First-principles data

Q: What does SevenNet-0 (machine-learned potential) give for the point defect Va$_\text{Mo}$ (q = 0) (site 4 of 4) in Mo$_5$Nb$_3$N$_8$ (Pmm2) (supercell size: 32 atoms, reference: pure elements)?
A: The ΔE$_f$ is 0.86 eV.